Formula; Space group; Method; Remark; Result
CrLiRbCl6; C2; r²SCAN+U+rVV10; -; "m_h at 4° to the (100) plane normal 2.6 m0; m_h* (∥ b) 11 m0; hole effective mass at 4° from the c axis 32 m0"
Ti3SnB; P63/mmc; DFT-r2SCAN; -; "principal component of the electric field gradient at the boron site 0.80 ×10²¹ V/m²; η_Q(B) 0.00; size of the B NMR quadrupolar coupling C_Q 0.783 MHz; highest NQR transition frequency for B 0.392 MHz"
CeNiV2O8; P-3m1; r²SCAN+U; -; "VB effective density of states at room temperature 1.7e+20 per cm³; ΔE to next VB (same spin) 0.00 eV; ΔE to VB top of opposite spin 0.39 eV"
FePt2; Cmcm; DFT-r2SCAN; -; "ε_2 at 3 eV excluding the intraband (Drude) term 16; ε_2 at 5 eV excluding the intraband (Drude) term 6.5"
Al2NiHf6; P-62m; DFT-r2SCAN; -; volume per atom 19.5 Å³ per atom
CaLaAu4; I-4m2; DFT-r2SCAN; -; volume per atom 24.6 Å³ per atom
PaKCs2Se4; P2/m; r²SCAN+rVV10; -; energy offset between the first and second valence bands 0.26 eV
NpUO5; C2/c; DFT-HSE06; -; calculated energy band gap 2.57 eV
ordered RbCd0.5Zn0.5P; P-6m2; r²SCAN+rVV10 shifted to the HSE06 gap; -; "ordinary refractive index at 589 nm 3.23; index of refraction for c-polarized light (589 nm) 2.32"
LuLiRb2Cl6; Fm-3m; DFT-HSE06; -; calculated energy band gap 6.74 eV
Zn5ScY4; P4/mmm; DFT-r2SCAN; -; "plasma energy 3.76 eV; square root of the mean-square Fermi velocity 3.66 ×10⁵ m/s; resistivity–mean free path product (ρλ) 14.0 ×10⁻¹⁶ Ω m²; ω_p,min 2.94 eV; maximum plasma frequency 4.11 eV; product of bulk resistivity and mean free path (ρ_0λ) along the optimal axis 12.1 ×10⁻¹⁶ Ω m²"
Al6PtLa2Ge4; R-3m; DFT-r2SCAN; metallic, and in good metals electrons carry most of the heat; "K/G 1.71; speed of sound (longitudinal) 5.20 km/s; shear wave velocity 2.98 km/s; Debye velocity 3.31 km/s; Debye temperature (Θ_D) 356 K; κ_min 0.81 W/mK"